First-principles data

r2SCAN meta-GGA gives C-substituted O site in an a-Al₂O₃ stack with Mo(110) electrodes on both sides and 6.2 more O per square nanometre (in the a-Al₂O₃ dielectric, 8.9 Å from the terminating plane of the electrode at interface 1, first shell of 3 Al, density per area 8.9×10¹³ cm⁻²) (remark: one site in one model) a defect charge state q at the Fermi level of the electrode of -1 e, a change in the electrode's Bader electron count caused by the defect of -0.45, a carbon Bader charge of -2.31 e and a closest-neighbor bond length of the C atom, to Al of 1.84 Å.
HSE06 on r²SCAN geometries predicts that an O atom (bonded to 2 In and 1 Ga; 2.87 Å from the defect) at an O vacancy holding one H (charge -1; as H on metal; the missing O was bonded to 1 In and 2 Ga; nearest metals Ga at 1.5 Å, Zn at 1.6 Å, Zn at 2.3 Å, Ga at 2.5 Å and Ga at 3.0 Å) in amorphous InGaZnO4 (remark: such values missed their lab check; a learned potential made the glass; metals trap two of the electrons, and in HSE06 such forms are almost never as stable as charge +1) has a ¹⁷O quadrupole coupling constant (C_Q) of 5.84 MHz.
rev-vdW-DF2 gives an antiparallel bilayer of WSi2N4 on MoSi2N4 in AbBcBbA BaAcAaB stacking (bottom-up stacking notation, uppercase anions, strained into a commensurate 1×1 cell) (remark: not checked against measurements) a valence band edge referenced to the upper vacuum level of -5.354 eV and a conduction band edge with respect to the vacuum level above the slab of -3.842 eV.
harmonic transition-state theory on RPBE//rev-vdW-DF2 predicts that the elementary step COOH* → CO₂* + H* on Si-terminated MoSi₂(10-11) (hexagonal phase) (remark: the surface itself rearranges) has a log10 k_fwd (s⁻¹) at 200 °C of 5.6, a log10 k_fwd (s⁻¹) at 300 °C of 6.9 and a log10 k_fwd (s⁻¹) at 400 °C of 7.8.